Calculations on Zn incorporated on the Al sublattice next to Be incorporated on the Al sublattice (Zn_Al–Be_Al) in w-AlN (charge -1, spin 1/2, about Cs symmetry, nucleus: N with 3 Al at 1.85 to 1.88 Å and 1 Zn at 1.98 Å, 3.36 Å from the atom with the most spin, mean of 2 alike) with DD-PBE0 on HSE06 geometries yield an isotropic ¹⁴N hyperfine coupling a of 1.86 MHz, an axial ¹⁴N hyperfine coupling b (A∥ = a + 2b) of 2.16 MHz, a quadrupole coupling eQVzz/h of ¹⁴N of 0.86 MHz and a net spin on the atom (in its Voronoi cell) of 0.039 electrons.